According to r2SCAN, an α-In<sub>2</sub>Se<sub>3</sub>-type monolayer of Ga<sub>2</sub>S<sub>2</sub>Se (S-Ga-S-Ga-Se from the bottom) (polar initial geometry, 4-coordinated metal lower and 6-coordinated metal upper, then relaxed) (remark: not checked against measurements) has a valence band maximum relative to the vacuum above of -6.382 eV and a conduction band minimum relative to the vacuum above of -4.945 eV. According to r2SCAN, an O atom (bonded to 1 Ga and 3 Zn at 1.84 to 2.13 Å) in non-crystalline Ga-Zn oxide of metal composition Ga:Zn = 1:2 (pristine structure from quench run 6) (remark: such values missed their lab check; a learned potential made the glass; the sign means little, as η is near 1) has a quadrupole coupling C_Q of ¹⁷O of 2.19 MHz and a field-gradient asymmetry η of 0.90. At the HSE06 on r2SCAN geometries level, an In atom (bonded to 5 O; to 6 O without the defect; 2.95 Å from the defect) at interstitial H (charge -1; as a hydroxyl; nearest metals Zn at 2.5 Å, Zn at 2.6 Å, Ga at 2.7 Å, In at 2.9 Å and Zn at 3.0 Å) in a-InGaZnO (In:Ga:Zn = 1:1:2) (remark: such values missed their lab check, which had only other elements; a learned potential made the glass; metals trap two of the electrons, and in HSE06 such forms are almost never as stable as charge +1; includes a lasting rearrangement of the glass) shows a quadrupole coupling C_Q of ¹¹⁵In of -253 MHz. At the r2SCAN+rVV10 on rev-vdW-DF2 geometries level, an ordered monolayer of the thiol C6HF5S (R-SH → RS* + ½ H2, R = pentafluorophenyl) on pristine Ir(111) (2-molecule cell, 3.93 molecules/nm²) (remark: this kind of calculation missed its lab check; such changes were mostly too negative) shows a change in work function on coating of -0.34 eV.